r2SCAN run on amorphous ternary oxide containing gallium and zinc in a mole ratio of 1 to 2, Zn atom (bonded to 4 O; 3.38 Å from the defect) at interstitial H (charge -1; as a hydroxyl; nearest metals Zn at 2.2 Å, Zn at 2.4 Å, Zn at 2.5 Å, Zn at 2.6 Å and Zn at 2.7 Å) (remark: not checked against measurements; a learned potential made the glass; metals trap two of the electrons, and in HSE06 such forms are almost never as stable as charge +1; includes a lasting rearrangement of the glass; without the cell's charged background, about 0.2 eV higher per unit of positive charge; with the core hole its sign may differ) finished: initial-state zinc 1s core-electron binding energy minus its mean value in the film without defects = -0.53 eV, initial-state Zn 1s core-level binding energy shift relative to the same atom in the defect-free structure = -0.31 eV
r2SCAN run on a-InGaZnO (In:Ga:Zn = 5:1:3), Zn atom (neighbours O at 2.03, 2.06, 2.08 and 2.13 Å; H at 1.68 Å; nearest metal In at 2.88 Å; 1.68 Å from the defect) at interstitial H (charge -1; as H on metal; nearest metals Zn at 1.7 Å, In at 1.9 Å, In at 2.7 Å, In at 3.3 Å and Ga at 3.3 Å) (remark: not checked against measurements; a learned potential made the glass; usually not the lowest form at this charge; without the cell's charged background, about 0.2 eV higher per unit of positive charge; with the core hole its sign may differ) finished: initial-state zinc 1s core-electron binding energy minus its mean value in the film without defects = 0.29 eV, initial-state Zn 1s core-level binding energy shift relative to the same atom in the defect-free structure = -0.09 eV
r2SCAN run on amorphous Ga-Zn oxide (Ga:Zn = 1:5), Zn atom (bonded to 4 O; 3.43 Å from the defect) at an O vacancy holding one H (charge +1; as H on metal; the missing O was bonded to 4 Zn; nearest metals Zn at 1.8 Å, Zn at 1.9 Å, Zn at 2.6 Å, Zn at 2.7 Å and Zn at 3.1 Å) (remark: not checked against measurements; a learned potential made the glass; without the cell's charged background, about 0.2 eV higher per unit of positive charge; with the core hole its sign may differ) finished: initial-state zinc 1s core-electron binding energy minus its mean value in the film without defects = -0.18 eV, initial-state Zn 1s core-level binding energy shift relative to the same atom in the defect-free structure = -0.21 eV
r2SCAN run on a-InGaZnO (In:Ga:Zn = 1:3:6), Zn atom (bonded to 4 O; 3.31 Å from the defect) at interstitial H (charge -1; as H on metal; nearest metals Ga at 1.6 Å, Ga at 2.0 Å, Ga at 2.9 Å, In at 3.0 Å and Zn at 3.3 Å) (remark: not checked against measurements; a learned potential made the glass; usually not the lowest form at this charge; without the cell's charged background, about 0.2 eV higher per unit of positive charge; with the core hole its sign may differ) finished: initial-state zinc 1s core-electron binding energy minus its mean value in the film without defects = 0.22 eV, initial-state Zn 1s core-level binding energy shift relative to the same atom in the defect-free structure = -0.10 eV